Q: What does rev-vdW-DF2 give for Mn8Ru4SiGe3 (P-43m) (remark: doubtful)?
A: The density of states within about 0.4 eV of the Fermi energy is 0.521 states/eV per atom and the largest atomic spin magnetic moment is 2.667 Bohr magnetons.

Q: What does HSE06@PBE give for the (110) anatase hafnium dioxide surface (t_film = 7.0 Å)?
A: The EA is 2.05 eV.
When HfO2 (phase not stated) is measured, the electron affinity is 2.7 eV.

Task: estimate the PET-OMat-S (machine-learned potential) result for a germanium substitutional on arsenic (GeAs) in Ag3As (silver arsenide) (P63cm) (1 of 6 replaced).
Answer: substitutional energy -0.02 eV

Q: What does HSE06 give for the (111) cuprite-type argentous oxide surface (t_film = 8.1 Å)?
A: The VBM depth below vacuum is 5.76 eV.

Task: estimate the PET-OMat-S (machine-learned potential) result for ordered Cd0.5Hg0.5S0.5Se0.5 (P3m1).
Answer: mean atomic volume 28.4 Å^3/atom

Task: estimate the PBEsol result for an iron substitutional on nickel (FeNi) (site 1 of 2) in CoNi3Si8 (Cmmm) (1 of 6 replaced).
Answer: substitutional energy -0.45 eV

Q: What does PBE give for ordered Si0.5Sn0.5 (R3m)?
A: The unit-cell parameter a is 4.249 Å and the unit cell dimension c is 53.25 Å.

Task: estimate the r²SCAN result for Nb substituting for Ta (site 1 of 2) in Ta2WMoSi8 (Cmm2) (16.7% Nb).
Answer: unit-cell parameter a 4.590 Å, unit cell dimension b 7.971 Å, unit cell dimension c 9.159 Å, mean dopant–neighbour distance over the 10 closest atoms 2.655 Å and volume change per atom 0.028 %